We ran B3LYP-D4/C-PCM with 12 explicit outer waters on [Zn(C<sub>6</sub>H<sub>4</sub>O<sub>2</sub>)(H<sub>2</sub>O)<sub>4</sub>] (solvent: water) (octahedral, singlet, ligand bound by 2 phenolic O; ligand, in any protonation state: catecholate) and found that its mean bond length from Zn to the ligand's phenolic O is 2.055 Å, its mean Zn–O(water) bond distance is 2.184 Å, its number of hydrogen bonds accepted from the solute by outer-shell water molecules is 7 and its count of accepted hydrogen bonds from outer-sphere water is 6. We ran B3LYP-D4/C-PCM with 12 explicit outer waters on aqueous [Zn(C6H5O)(H2O)5]⁺ (octahedral, singlet, ligand bound by 1 phenolic O; ligand, in any protonation state: phenolate) and found that its mean bond length from Zn to the ligand's phenolic O is 2.062 Å, its mean Zn–O(water) bond distance is 2.166 Å, its number of hydrogen bonds accepted from the solute by outer-shell water molecules is 10 and its count of accepted hydrogen bonds from outer-sphere water is 6.